Relaxed structures from a DFT study of these cases:
- Sn in place of one Si atom in the top plane of the Si-terminated ZrSi2(021) surface; axes c < a < b
- Sn in place of one Si atom 0.4 Å below the Si-terminated ZrSi2(021) surface; axes c < a < b
- Sn in place of one Si atom 5.3 Å below the Si-terminated ZrSi2(021) surface; axes c < a < b
- Sn in place of one Si atom 5.6 Å below the Si-terminated ZrSi2(021) surface; axes c < a < b

They can include metastable forms, forms that only their symmetry keeps from distorting, and reference structures, such as a clean host or a free molecule. Many lattices were held, and may come from another functional. Learned potentials proposed many of the starting structures, and made any amorphous part.

A slab (31 Si, 1 Sn and 16 Zr atoms), relaxed in rev-vdW-DF2 with the first 16 atoms held:
48
Lattice="8.4584 0 0 -1.6152 7.2137 0 0 0 25.7" pbc="T T F"
Si 7.926 1.775 5.5
Si 7.119 5.381 5.5
Si 4.59 1.028 5.852
Si 3.782 4.634 5.852
Zr 1.922 0.43 6.544
Zr 1.115 4.037 6.544
Zr 6.049 3.248 6.8
Zr 5.241 6.855 6.8
Si 3.381 2.651 7.493
Si 2.574 6.258 7.493
Si 0.045 1.904 7.844
Si -0.763 5.511 7.844
Si 6.331 1.417 8.789
Si 5.524 5.024 8.789
Si 2.995 0.67 9.141
Si 2.187 4.277 9.141
Zr 0.326 0.073 9.843
Zr -0.48 3.681 9.844
Zr 4.46 2.892 10.146
Zr 3.653 6.502 10.145
Si 1.801 2.298 10.8
Si 0.993 5.907 10.801
Si 6.898 1.547 11.131
Si 6.082 5.152 11.132
Si 4.763 1.069 12.142
Si 3.936 4.672 12.136
Si 1.395 0.313 12.462
Si 0.593 3.923 12.456
Zr 6.385 3.323 13.111
Zr 5.572 6.936 13.113
Zr 2.875 2.529 13.43
Zr 2.063 6.161 13.431
Si 0.2 1.94 14.08
Si -0.608 5.551 14.079
Si 5.387 1.213 14.516
Si 4.592 4.819 14.485
Si 2.421 4.333 15.406
Si 3.245 0.73 15.516
Si 7.417 3.558 15.798
Si 6.624 7.165 15.797
Zr 4.74 3.005 16.449
Zr 3.958 6.532 16.445
Zr 1.246 2.205 16.636
Zr 0.457 5.756 16.635
Si 7.129 1.591 17.311
Si 6.335 5.204 17.319
Si 2.618 4.378 17.747
Sn 3.476 0.78 18.204

A slab (31 Si, 1 Sn and 16 Zr atoms), relaxed in rev-vdW-DF2 with the first 16 atoms held:
48
Lattice="8.4584 0 0 -1.6152 7.2137 0 0 0 25.7" pbc="T T F"
Si 7.926 1.775 5.5
Si 7.119 5.381 5.5
Si 4.59 1.028 5.852
Si 3.782 4.634 5.852
Zr 1.922 0.43 6.544
Zr 1.115 4.037 6.544
Zr 6.049 3.248 6.8
Zr 5.241 6.855 6.8
Si 3.381 2.651 7.493
Si 2.574 6.258 7.493
Si 0.045 1.904 7.844
Si -0.763 5.511 7.844
Si 6.331 1.417 8.789
Si 5.524 5.024 8.789
Si 2.995 0.67 9.141
Si 2.187 4.277 9.141
Zr 0.322 0.072 9.843
Zr -0.485 3.679 9.843
Zr 4.46 2.891 10.142
Zr 3.653 6.502 10.141
Si 1.796 2.297 10.801
Si 0.988 5.903 10.799
Si 6.899 1.547 11.132
Si 6.09 5.153 11.134
Si 4.772 1.07 12.145
Si 3.951 4.673 12.128
Si 1.392 0.312 12.455
Si 0.585 3.92 12.455
Zr 6.388 3.323 13.118
Zr 5.576 6.936 13.117
Zr 2.869 2.536 13.404
Zr 2.063 6.148 13.397
Si 0.194 1.937 14.114
Si -0.615 5.549 14.108
Si 5.402 1.212 14.521
Si 4.572 4.814 14.483
Si 3.212 0.712 15.393
Si 2.38 4.333 15.386
Si 7.421 3.564 15.806
Si 6.612 7.159 15.807
Zr 4.665 2.982 16.429
Zr 3.876 6.511 16.438
Zr 1.322 2.186 16.645
Zr 0.456 5.792 16.665
Si 6.304 5.194 17.341
Si 3.451 0.768 17.726
Si 2.607 4.378 17.725
Sn 7.106 1.597 17.817

A slab (31 Si, 1 Sn and 16 Zr atoms), relaxed in rev-vdW-DF2 with the first 16 atoms held:
48
Lattice="8.4584 0 0 -1.6152 7.2137 0 0 0 25.7" pbc="T T F"
Si 7.926 1.775 5.5
Si 7.119 5.381 5.5
Si 4.59 1.028 5.852
Si 3.782 4.634 5.852
Zr 1.922 0.43 6.544
Zr 1.115 4.037 6.544
Zr 6.049 3.248 6.8
Zr 5.241 6.855 6.8
Si 3.381 2.651 7.493
Si 2.574 6.258 7.493
Si 0.045 1.904 7.844
Si -0.763 5.511 7.844
Si 6.331 1.417 8.789
Si 5.524 5.024 8.789
Si 2.995 0.67 9.141
Si 2.187 4.277 9.141
Zr -0.491 3.686 9.849
Zr 0.337 0.067 9.859
Zr 4.451 2.944 10.098
Zr 3.667 6.45 10.098
Si 1.784 2.312 10.826
Si 0.984 5.887 10.829
Si 6.967 1.558 11.153
Si 6.067 5.149 11.156
Sn 4.608 1.031 12.15
Si 3.916 4.666 12.172
Si 1.35 0.3 12.511
Si 0.528 3.909 12.497
Zr 6.348 3.331 13.164
Zr 5.553 6.91 13.166
Zr 2.754 2.589 13.521
Zr 1.983 6.047 13.525
Si 0.144 1.928 14.149
Si -0.668 5.529 14.148
Si 4.527 4.802 14.568
Si 5.501 1.232 14.699
Si 3.228 0.722 15.464
Si 2.367 4.316 15.529
Si 7.37 3.548 15.885
Si 6.566 7.145 15.88
Zr 4.661 2.952 16.564
Zr 3.858 6.533 16.565
Zr 1.231 2.154 16.712
Zr 0.424 5.785 16.72
Si 7.085 1.574 17.399
Si 6.286 5.187 17.403
Si 3.366 0.754 17.815
Si 2.556 4.358 17.854
